Simulation summary

rev-vdW-DF2//r2SCAN+rVV10 predicts that the reaction O-TaCl4* + AlHMe2 → O-TaHCl3* + AlMe2Cl (ligand swap with a co-reactant; following O-H* + TaCl5 → O-TaCl4* + HCl; the grafted Ta is bonded to one O and one OH of the surface) on α-cristobalite SiO₂(101) terminated by 4.9 non-geminal single silanol groups per nm² (1.63 nm² surface cell) (remark: not checked against measurements; the saddle may be that of another motion) has an activation barrier relative to the adsorbed state of 0.53 eV, an apparent barrier referenced to separated reactants of -0.71 eV, a reverse barrier height with respect to the products in their adsorbed state of 0.74 eV and a ΔE‡_overall, largest rise from any state to a subsequent one, desorption step included of 1.17 eV.
RPBE//r2SCAN+rVV10 gives the etch step (*Ge)2(*GeH)Ge(OCH3) + HF(g) → (*Ge)2GeF(OCH3) + *GeH2 (HF breaking the Ge-Ge dimer bond) on Ge(100)(2×1) with two H atoms per dimer (one on each Ge) (1.28 nm² surface cell) (remark: r2SCAN+rVV10 missed its lab check on barriers) an activation barrier relative to the adsorbed reactants of 1.48 eV, a ΔE‡ measured from the separated reactants of 1.18 eV and an energy barrier for the reverse reaction of 1.30 eV.
HSE06-D3(BJ)//r2SCAN+rVV10 gives the reaction O-H* + O-SiH(NMe2)2* → (O)2SiH(NMe2)* + HNMe2 (later ligand exchange; following O-H* + SiH(NMe2)3 → O-SiH(NMe2)2* + HNMe2; the grafted Si is bonded to one O of the surface) on Si(100)-(2×1), with one OH and one H on each dimer, and every OH on the same side of the row (1.18 nm² cell) (remark: r2SCAN+rVV10 missed its lab check on barriers; may be largely strain) an activation energy of 0.99 eV and a back-reaction barrier from the surface-bound products of 0.96 eV.
RPBE//r2SCAN+rVV10 gives the reaction Al-N-H* + TiCl4 → Al-N-TiCl3* + HCl (next cycle's ligand exchange; following N-H* + AlMe3 → N-AlMe2* + CH4 and then N-AlMe2* + NH3 → N-AlMe(NH2)* + CH4 and then N-AlMe(NH2)* + NH3 → N-Al(NH2)2* + CH4; the grafted Al is bonded to one N and two NH2 of the surface) on (0001) face of β-Si₃N₄ bearing 6.0 NH₂ and 6.0 NH per 100 Å² (1.50 nm² supercell) (remark: r2SCAN+rVV10 missed its lab check on barriers) an energy barrier relative to the adsorbed reactants of 1.44 eV, an E(TS) − E(separated reactants) of 0.56 eV, a back-reaction barrier from the surface-bound products of 0.51 eV and an effective activation barrier E_eff (maximum height of any state above any preceding state, desorption included) of 1.44 eV.